Calculated properties

[r2SCAN+rVV10] SiH3(NiPr2) on chlorinated monoclinic HfO2(-111) with 2.3 terminal and 6.9 bridging Cl per nm², associative (non-dissociative) adsorption at 0.76 nm⁻² (remark: not checked against measurements): binding energy to the surface (negative if bound) = -0.51 eV
[HSE06-D3//r2SCAN+rVV10] CO2 adsorbate on a clean bixbyite Y2O3(111) slab, associative (non-dissociative) adsorption at 0.52 nm⁻²: binding energy to the surface (negative if bound) = -1.80 eV
[optB88-vdW//rev-vdW-DF2] Ru(acac)2(CO)2 adsorbed on Ru(0001) precovered with 13.2 Al per nm², 1.59 nm² cell, acac: acetylacetonate (remark: the same calculation in rev-vdW-DF2 missed its lab check on clean surfaces; the surface itself rearranges; the search may have missed a lower arrangement of the layer): ΔE_ads (negative for stable adsorption) = -3.70 eV
[RPBE//rev-vdW-DF2] Ti(C6H6)2 adsorbed on the Cl-precovered Si-terminated C54-TiSi2(111) surface (8.8 Cl/nm²), surface cell area 1.82 nm² (remark: the same calculation in rev-vdW-DF2 missed its lab check on clean surfaces; the surface itself rearranges; an adsorbed state may be short-lived; the layer has a lower arrangement that the search missed; may include a further rebuilding of the surface): ΔE_ads (negative for stable adsorption) = -0.13 eV
[optB88-vdW//rev-vdW-DF2] CH3_ad on the mixed Al–Ni termination of NiAl(110) already covered by Ni adatoms at an areal density of 22.4 nm⁻², surface cell area 0.94 nm² (remark: the same calculation in rev-vdW-DF2 missed its lab check on clean surfaces; the surface itself rearranges; the program warned about an electronic state; the layer rearranges into a lower form than its reference): ΔE_ads (negative for stable adsorption) = -2.39 eV, ΔE_ads relative to the clean surface (positive = weaker adsorption) = -0.80 eV
[ωB97M-V//r2SCAN+rVV10] SiH2I2 on H-terminated 4H-SiC(0001), all top-layer Si dangling bonds capped by H, associative (non-dissociative) adsorption at 1.02 nm⁻² (remark: not checked against measurements): binding energy to the surface (negative if bound) = -0.42 eV
[vdW-DF2] W(NtBu)2(NMe2)2 adsorbed on bare Al(111), associative (non-dissociative) adsorption at 0.69 nm⁻² (remark: the same calculation in r2SCAN+rVV10 missed its lab check): binding energy to the surface (negative if bound) = -0.75 eV
[optB88-vdW//rev-vdW-DF2] N2H4 adsorbed on Mo(321) precovered with 3.0 (CH3)3CN per nm², 1.67 nm² cell (remark: the same calculation in rev-vdW-DF2 missed its lab check on clean surfaces; the layer has a lower arrangement that the search missed; the search may have missed a lower arrangement of the layer): ΔE_ads (negative for stable adsorption) = -1.63 eV
[RPBE//rev-vdW-DF2] atomic I adsorbed on Ru/Si-terminated CsCl-type RuSi(110) precovered with 6.2 CO per nm², 0.97 nm² cell (remark: the same calculation in rev-vdW-DF2 missed its lab check on clean surfaces): ΔE_ads (negative for stable adsorption) = -1.74 eV, ΔE_ads relative to the clean surface (positive = weaker adsorption) = 0.37 eV
[HSE06-D3//r2SCAN+rVV10] Hf(NMe2)4 adsorbed on bare diamond(100), with symmetric dimers (2×1), associative (non-dissociative) adsorption at 0.99 nm⁻² (remark: the same calculation in r2SCAN+rVV10 missed its lab check; partly dissociated, with a bond stretched by over 18%; at best metastable, as a reacted form is lower in r2SCAN+rVV10): binding energy to the surface (negative if bound) = -3.17 eV
[r2SCAN+rVV10] WF6 adsorbed on AlN(10-10), with one NH2 on each top Al and one H on each top N, coverage 1.08 per nm², intact (remark: not checked against measurements; at best metastable, as a reacted form is lower in r2SCAN+rVV10; a bond of the surface opens): binding energy to the surface (negative if bound) = -1.36 eV
[rev-vdW-DF2] MoCl5 adsorbed on a silicon-terminated Mo3Si(110) slab precovered with 17.7 molybdenum atoms per nm², surface cell area 1.35 nm² (remark: this method missed its lab check on clean surfaces; an adsorbed state may be short-lived; it may split as it lands): ΔE_ads (negative for stable adsorption) = -8.12 eV
[RPBE//rev-vdW-DF2] Co(CO)4 adsorbed on a silicon-terminated CoSi2(111) slab precovered with 5.4 iodine atoms per nm², surface cell area 1.12 nm² (remark: the same calculation in rev-vdW-DF2 missed its lab check on clean surfaces): ΔE_ads (negative for stable adsorption) = 0.88 eV, ΔE_ads relative to the clean surface (positive = weaker adsorption) = 1.46 eV
[optB88-vdW//rev-vdW-DF2] PF3-precovered (1.7 nm⁻²), Si-terminated NiSi2(111) with adsorbed SiH3Cl, surface cell area 1.15 nm² (remark: the same calculation in rev-vdW-DF2 missed its lab check on clean surfaces): ΔE_ads (negative for stable adsorption) = -0.42 eV, ΔE_ads relative to the clean surface (positive = weaker adsorption) = -0.06 eV
[r2SCAN+rVV10] HNMe2 adsorbed on bare NiO(100), coverage 0.73 per nm², intact (remark: not checked against measurements; no Hubbard U): binding energy to the surface (negative if bound) = -1.32 eV
[RPBE//rev-vdW-DF2] RhCl(CO)2 adsorbed on Si-terminated MnP-type RhSi(011) (axes b < a < c) precovered with 12.6 Si per nm², 1.58 nm² cell (remark: the same calculation in rev-vdW-DF2 missed its lab check on clean surfaces; the surface itself rearranges; an adsorbed state may be short-lived; it may split as it lands; the search may have missed a lower arrangement of the layer): ΔE_ads (negative for stable adsorption) = -1.77 eV, ΔE_ads relative to the clean surface (positive = weaker adsorption) = 0.23 eV